AlN, Co interstitial defect (Co$_{\mathrm{i}}$), defect charge of -1 by DFT-r2SCAN → distance from Co to N (the 3 nearest N) 1.95 Å, stretching force constant between Co and N (the 3 nearest N) 8.8 eV/Å², distance from Co to Al (the 3 nearest Al) 2.13 Å, stretching force constant between Co and Al (the 3 nearest Al) 10.6 eV/Å², distance from Co to Al (the 4th to 6th nearest Al) 2.36 Å, stretching force constant between Co and Al (the 4th to 6th nearest Al) 3.8 eV/Å²